Cu3Au-type Cu₃Pt (under uniaxial strain of +3% in the [110] direction) was studied in r²SCAN, where its density of electronic states g(E) within roughly 0.2 eV on either side of the Fermi level equals 0.409 states/eV per atom, its strain energy Es equals 4.963 meV/atom and its axial stress under uniaxial loading (tensile positive) equals 4.079 GPa.

manganese tungsten boride (MnWB) (P4/mbm) (lattice fixed to that of MoWB) was studied in GGA-PBEsol, where its mean nearest-neighbour distance equals 2.210 Å and its mean bond length between the Mn site and its 15 nearest neighbours equals 2.719 Å.

Within MACE-MPA-0 (machine-learned potential), TaNb3Mo3Al (R3) is found to have a Voigt–Reuss–Hill shear modulus of 61.95 GPa, an aggregate Young's modulus Y (VRH) of 167.4 GPa, an elastic tensor component C11 of 265.3 GPa, an elastic tensor component C12 of 143.1 GPa, an elastic tensor component C13 of 157.3 GPa and an elastic tensor component C33 of 243.3 GPa.

α-O₇Si₂Y₂ was studied in r²SCAN (remark: without LO-TO splitting), where its highest optical phonon frequency at Γ equals 1041 cm⁻¹.

cesium selenide (CsSe₃) (P1̄) (lattice fixed to that of CsS₃) was studied in GGA-PBEsol, where its calculated electronic band gap equals 0.44 eV.

BeN₄Sc₂Si (I4̄2m) was studied in LDA, where its hole effective mass (harmonic mean over directions) equals 1.793 m_0.

Within EV93, Sc₂Ni₂Zn intermetallic (Immm) is found to have a density of electronic states g(E) within roughly 0.2 eV on either side of the Fermi level of 0.644 states/eV per atom.

MgO₁₆P₄ZnZr₂ (C2/m) was studied in r²SCAN, where its average electron effective mass equals 1.79 m_0.

Within HSE, 15R-SZn (under uniaxial strain of -0.75% in the [0001] direction) is found to have a calculated electronic band gap of 3.38 eV. In experiments on unstrained SZn (β, F-43m), the band gap is 3.54 eV (300 K).

FOSc (Pmmn) was studied in G0W0+BSE, where its binding energy of the first direct exciton equals 1.296 eV, its energy of the first bright exciton equals 6.827 eV and its BSE refractive index at 589 nm equals 1.783.

Within PET-OMat-S (machine-learned potential), silver thallium vanadium fluoride (AgTlVF₆) (F4̄3m) (-4.5% equibiaxial strain in (111)) is found to have a volume per atom of 17.8 Å³ per atom.

Within PBEsol+SOC, rubidium sodium manganese oxide (RbNa₂MnO₄) (I4̄) is found to have a magnetic moment of 0.25 μB per atom.

Within GGA-PBEsol, GeP₂ (Pa3̄) is found to have a B0 of 88 GPa.

rutile (O₂Ti) was studied in optPBE-vdW (remark: doubtful), where its average electron effective mass equals 0.86 m_0. In the lab, O2Ti (anatase, I41/amd) shows an electron mass of 1 m_e (approximate).

Ge₂Nb₃Ru₃Si (P31m) was studied in r²SCAN (remark: doubtful: it includes the strain energy of another functional's geometry), where its enthalpy of formation equals -0.56 eV atom⁻¹.

Ag₂CoAu₉ intermetallic (C2/m) was studied in EAM (force field), where its Voigt–Reuss–Hill shear modulus equals 33.99 GPa, its aggregate Young's modulus Y (VRH) equals 95.36 GPa, its Poisson's ratio νH in the Hill approximation equals 0.403, its polycrystalline longitudinal elastic wave velocity vl equals 3.472 km/s, its polycrystalline transverse sound velocity equals 1.402 km/s and its Debye temperature from elastic wave velocities equals 186.1 K.